slab model of the monoclinic HfO2 (101) surface (P21/c, free-standing, 5 cation layers), unpassivated | HSE06 on r²SCAN+rVV10 geometries (remark: not checked against measurements; the k-mesh can miss a band edge) | electron affinity from the bulk band edge for the surface with the higher vacuum level 2.47 eV | χ (bulk CBM, lower-E_vac side) 1.71 eV